| compound | case | functional | remark | result |
|---|---|---|---|---|
| SiN0.724 glass (2.717 g/cc) | - | r²SCAN+rVV10 | a learned potential made the glass | Cahill-Pohl minimum thermal conductivity at 300 K 1.4 W/(m K); Cahill-Pohl minimum thermal conductivity at high temperature 1.9 W/(m K); longitudinal speed of sound 9.12 km/s; transverse speed of sound 5.37 km/s |
| Sn26.4In8.3O65.3 glass | - | r²SCAN+rVV10 | a learned potential made the glass | mean Born charge (In) 3.41 e; mean Born charge (O) -2.11 e; mean Born charge (Sn) 4.15 e |
| GeAsSe glass (atomic ratio Ge:As:Se = 32:32:36) | - | r2SCAN | a learned potential made the glass | static dielectric constant 17.383 |
| CoNbB glass (atomic ratio Co:Nb:B = 65:16:19) | - | r2SCAN | a learned potential made the glass | harmonic heat capacity (100 K) 0.209 J/(g K); harmonic heat capacity (150 K) 0.292 J/(g K); harmonic heat capacity (200 K) 0.341 J/(g K); harmonic heat capacity (250 K) 0.372 J/(g K); harmonic heat capacity (300 K) 0.392 J/(g K); harmonic heat capacity (400 K) 0.415 J/(g K) |
| ZrO2 glass | Pb at the Zr position, mean of the individual site values | HSE06 | this method missed its lab check; a learned potential made the glass | vertical level above valence band (charge 0 to -1) 4.30 eV; vertical level below conduction band (charge 0 to -1) 0.91 eV; vertical level above valence band (charge -1 to 0) 1.78 eV; vertical level below conduction band (charge -1 to 0) 3.43 eV; vertical level above valence band (charge -1 to -2) 3.64 eV; vertical level below conduction band (charge -1 to -2) 1.57 eV |
| SbTeSe glass (atomic ratio Sb:Te:Se = 59:23:18) | - | r²SCAN+rVV10 | a learned potential made the glass; this method failed its lab check; its conductivities tend to be low | Allen-Feldman thermal conductivity (600 K) 0.165 W/(m K) |
| Zr24.9Hf4.6Ta3.3O67.2 glass | - | r²SCAN+rVV10 | a learned potential made the glass; this method failed its lab check; its conductivities tend to be low | Allen-Feldman thermal conductivity (100 K) 0.454 W/(m K); Allen-Feldman thermal conductivity (150 K) 0.651 W/(m K); Allen-Feldman thermal conductivity (200 K) 0.796 W/(m K); Allen-Feldman thermal conductivity (250 K) 0.898 W/(m K); Allen-Feldman thermal conductivity (400 K) 1.06 W/(m K); Allen-Feldman thermal conductivity (500 K) 1.11 W/(m K) |
| amorphous Sn38In35Si27 oxide | - | r²SCAN+rVV10 | a learned potential made the glass | mean Born charge (In) 3.33 e; mean Born charge (O) -1.95 e; mean Born charge (Si) 3.36 e; mean Born charge (Sn) 3.98 e |
| Al–Mg–O–N glass (24 at.% Al, 21.3 at.% Mg, 49.8 at.% O and 4.9 at.% N) | - | r²SCAN+rVV10 | a learned potential made the glass | density 2.96 g/cm³ |
| Zn14.6Sn12.1Ga11.7In2O59.5 glass | - | r²SCAN with HSE06's shift | a learned potential made the glass | refractive index at 633 nm 2.020 |
| SiN:H glass (42.1 at.% Si, 50.2 at.% N and 7.7 at.% H, 2.9 g/cc) | - | r²SCAN+rVV10 | a learned potential made the glass | Cahill-Pohl minimum thermal conductivity at 300 K 1.6 W/(m K); Cahill-Pohl minimum thermal conductivity at high temperature 2.4 W/(m K); longitudinal speed of sound 9.90 km/s; transverse speed of sound 5.76 km/s |
| amorphous Hf74Al18La8 oxide | - | r²SCAN+rVV10 | a learned potential made the glass; this method failed its lab check; its conductivities tend to be low | Allen-Feldman thermal conductivity at 300 K 0.821 W/(m K); thermal diffusivity at 300 K 0.327 mm²/s |
| Zn21.4Sn11.7Ga8.8O58.1 glass | - | r²SCAN+rVV10 | a learned potential made the glass | harmonic heat capacity (100 K) 0.199 J/(g K); harmonic heat capacity (150 K) 0.289 J/(g K); harmonic heat capacity (200 K) 0.358 J/(g K); harmonic heat capacity (250 K) 0.409 J/(g K); harmonic heat capacity (300 K) 0.446 J/(g K); harmonic heat capacity (400 K) 0.492 J/(g K) |
| FeNiHf glass (atomic ratio Fe:Ni:Hf = 63:23:14) | - | r2SCAN | a learned potential made the glass | harmonic heat capacity (100 K) 0.200 J/(g K); harmonic heat capacity (150 K) 0.260 J/(g K); harmonic heat capacity (200 K) 0.290 J/(g K); harmonic heat capacity (250 K) 0.306 J/(g K); harmonic heat capacity (300 K) 0.315 J/(g K); harmonic heat capacity (400 K) 0.325 J/(g K) |
| Sn27.3In4.8Si2O65.9 glass | - | r²SCAN+rVV10 | a learned potential made the glass; this method failed its lab check; its conductivities tend to be low | Allen-Feldman thermal conductivity (600 K) 0.870 W/(m K) |
| GeAsSe glass (atomic ratio Ge:As:Se = 31:28:41) | - | r²SCAN with HSE06's shift | a learned potential made the glass | refractive index at 1550 nm 3.160 |